| Compound | System | Method | Remark | Result |
|---|---|---|---|---|
| α-cristobalite SiO2(101) with 4.9 single silanols per nm² | reaction O-Sb(OEt)2* + H → O-Sb(OEt)(OCHMe)* + H2 (hydrogen abstraction by a radical; following O-H* + Sb(OEt)3 → O-Sb(OEt)2* + EtOH; the grafted Sb is bonded to one O of the surface), 1.63 nm² cell | r2SCAN+rVV10 | not checked against measurements | pre-reaction adsorption energy, negative when bound -0.07 eV; reaction energy from separated reactants to separated products -0.50 eV; reaction energy to the adsorbed product state, referenced to the separated reactants, before desorption -0.56 eV; energy of desorption of the gaseous product 0.06 eV |
| Ge(100) (2×1) dimer surface, one OH and one H per dimer, OH on the same-side atom of successive dimers | reaction O-H* + SiH(NMe2)3 → O-SiH(NMe2)2* + HNMe2 (first ligand exchange), cell cross-section 1.28 nm² parallel to the surface | RPBE//r2SCAN+rVV10 | not checked against measurements | pre-reaction adsorption energy, negative when bound 0.30 eV; reaction energy from separated reactants to separated products -0.43 eV; reaction energy at the most stable site found, from separated reactants to separated products -0.37 eV; reaction energy to the adsorbed product state, referenced to the separated reactants, before desorption 0.09 eV; energy of desorption of the gaseous product -0.52 eV |